{"formula": "TiTa", "sg": "Cmmm", "case": "same cell size and shape as TiW", "xc": "DFT (LDA)", "theoretical E_gap [eV]": 0.00}
{"formula": "ordered Ta0.5Nb0.5WCN", "sg": "Pmm2", "case": "+3% biaxial strain parallel to (001)", "xc": "DFT-r2SCAN", "theoretical E_gap [eV]": 0.00}